Computed values

* SiBr$_{3}$* dissociation to SiBr$_{2}$* and Br* on C54-phase TiSi$_{2}$(131) with mixed Si/Ti termination (indexed with a < b < c): harmonic transition-state theory on r²SCAN+rVV10//rev-vdW-DF2 (remark: the same calculation in rev-vdW-DF2 missed its lab check on barriers; a reactant or product has no intact minimum; further bonds break past the saddle) log10 of the forward rate constant in s⁻¹ at 200 °C 11.5, log10 of the forward rate constant in s⁻¹ at 300 °C 11.8, log10 of the forward rate constant in s⁻¹ at 400 °C 11.9
* MoO(OH)Cl$_{2}$* → MoOCl$_{2}$* + OH* on Mo(110): harmonic transition-state theory on RPBE//rev-vdW-DF2 (remark: the saddle has no imaginary mode on a rigid slab; further bonds break past the saddle) log10 of the forward rate constant in s⁻¹ at 200 °C 10.4, log10 of the forward rate constant in s⁻¹ at 300 °C 10.8, log10 of the forward rate constant in s⁻¹ at 400 °C 11.2, log10 of the backward rate constant in site⁻¹ s⁻¹ at 300 °C and unit coverages 6.5
* SiBrCH$_{3}$* → CH$_{3}$* + SiBr* on the Si-terminated (10$\bar{1}$1) surface of hexagonal MoSi$_{2}$: harmonic transition-state theory on RPBE//rev-vdW-DF2 log10 of the forward rate constant in s⁻¹ at 200 °C 0.3, log10 of the forward rate constant in s⁻¹ at 300 °C 2.4, log10 of the forward rate constant in s⁻¹ at 400 °C 3.9, log10 of the backward rate constant in site⁻¹ s⁻¹ at 300 °C and unit coverages -0.1
* surface reaction Al(CH3CH(CH2)CH3)2(ads) + RhCl(PF3)2(ads) → Al(CH3CH(CH2)CH3)2Cl(ads) + Rh(PF3)2(ads) on Al/Rh-terminated RhAl(110): harmonic transition-state theory on optB88-vdW//rev-vdW-DF2 (remark: the same calculation in rev-vdW-DF2 missed its lab check on barriers; no saddle, as the path falls straight to the products) log₁₀(k$_{1}$/s⁻¹), forward step, per site with θ = 1 for each adsorbed reactant, T = 200 °C 11.6, log₁₀(k$_{1}$/s⁻¹), forward step, per site with θ = 1 for each adsorbed reactant, T = 300 °C 11.9, log₁₀(k$_{1}$/s⁻¹), forward step, per site with θ = 1 for each adsorbed reactant, T = 400 °C 12.1
* the reaction SiH2N(CH3)2* → SiHN(CH3)2* + H* on Ni-terminated δ-Ni2Si(100) (axes b < a < c): harmonic transition-state theory on optB88-vdW//rev-vdW-DF2 (remark: the same calculation in rev-vdW-DF2 missed its lab check on barriers) log10 of the forward rate constant in s⁻¹ at 200 °C 10.9, log10 of the forward rate constant in s⁻¹ at 300 °C 11.3, log10 of the forward rate constant in s⁻¹ at 400 °C 11.7, log10 of the backward rate constant in site⁻¹ s⁻¹ at 300 °C and unit coverages 12.9
* CH$_{2}$NH_ads → CHNH_ads + H_ads on aluminum-terminated Al$_{3}$Ta(110): harmonic transition-state theory on r²SCAN+rVV10//rev-vdW-DF2 (remark: the same calculation in rev-vdW-DF2 missed its lab check on barriers) log10 of the forward rate constant in s⁻¹ at 200 °C 3.2, log10 of the forward rate constant in s⁻¹ at 300 °C 4.9, log10 of the forward rate constant in s⁻¹ at 400 °C 6.2, log10 of the reactive sticking coefficient at 300 °C 0.0
* the reaction NO* → N* + O* on Si-terminated CoSi2(111): harmonic transition-state theory on rev-vdW-DF2 (remark: this method missed its lab check on barriers) log10 of the forward rate constant in s⁻¹ at 200 °C 8.0, log10 of the forward rate constant in s⁻¹ at 300 °C 8.9, log10 of the forward rate constant in s⁻¹ at 400 °C 9.5
* SiH$_{3}$Cl_ads → SiH$_{3}$_ads + Cl_ads on silicon-terminated tetragonal WSi$_{2}$(112): harmonic transition-state theory on RPBE//rev-vdW-DF2 (remark: the reactant is unbound in this method, so this means little) log10 of the forward rate constant in s⁻¹ at 200 °C 6.7, log10 of the forward rate constant in s⁻¹ at 300 °C 7.5, log10 of the forward rate constant in s⁻¹ at 400 °C 8.0
* reaction Sc(MeCp)* → Sc(cyclo[C(CH2)CHCHCHCH])* + H* on Al/Sc-terminated Al3Sc(111): harmonic transition-state theory on r²SCAN+rVV10//rev-vdW-DF2 (remark: the same calculation in rev-vdW-DF2 missed its lab check on barriers; the barrier may be too low, as DFT didn't follow the whole path) log10 of the forward rate constant in s⁻¹ at 200 °C 2.7, log10 of the forward rate constant in s⁻¹ at 300 °C 4.4, log10 of the forward rate constant in s⁻¹ at 400 °C 5.7, log10 of the backward rate constant in site⁻¹ s⁻¹ at 300 °C and unit coverages 6.0
* elementary step cyclo[CH(O)CHCHCHCH]* + O* -> cyclo[CCHCH(O)CHCH]* + OH* on the Ru(10$\bar{1}$1) surface: harmonic transition-state theory on r²SCAN+rVV10//rev-vdW-DF2 (remark: the same calculation in rev-vdW-DF2 missed its lab check on barriers) log₁₀(k$_{1}$/s⁻¹), forward step, per site with θ = 1 for each adsorbed reactant, T = 200 °C -2.5, log₁₀(k$_{1}$/s⁻¹), forward step, per site with θ = 1 for each adsorbed reactant, T = 300 °C 0.2, log₁₀(k$_{1}$/s⁻¹), forward step, per site with θ = 1 for each adsorbed reactant, T = 400 °C 2.1, log10 of the backward rate constant in site⁻¹ s⁻¹ at 300 °C and unit coverages 3.7
* surface reaction CH$_{3}$F* → CH$_{3}$* + F* on the Si-terminated PtSi(011) surface (axes b < a < c): harmonic transition-state theory on rev-vdW-DF2 (remark: this method missed its lab check on barriers) log10 of the forward rate constant in s⁻¹ at 200 °C 8.7, log10 of the forward rate constant in s⁻¹ at 300 °C 9.2, log10 of the forward rate constant in s⁻¹ at 400 °C 9.6, log10 of the backward rate constant in site⁻¹ s⁻¹ at 300 °C and unit coverages -17.9, log10 of the reactive sticking coefficient at 300 °C -3.1
* bond scission in SiI$_{2}$N(C(CH$_{3}$)(NCH(CH$_{3}$)$_{2}$))(CH(CH$_{3}$)$_{2}$)* giving iPr-amd* + SiI$_{2}$* on CoSi(100) with mixed Co/Si termination, iPr-amd: N,N'-diisopropylacetamidinate: harmonic transition-state theory on r²SCAN+rVV10//rev-vdW-DF2 (remark: the same calculation in rev-vdW-DF2 missed its lab check on barriers; the barrier may be too low, as DFT didn't follow the whole path; the slab's lower magnetic state isn't used) log10 of the forward rate constant in s⁻¹ at 200 °C 9.1, log10 of the forward rate constant in s⁻¹ at 300 °C 9.8, log10 of the forward rate constant in s⁻¹ at 400 °C 10.3, log10 of the backward rate constant in site⁻¹ s⁻¹ at 300 °C and unit coverages -2.3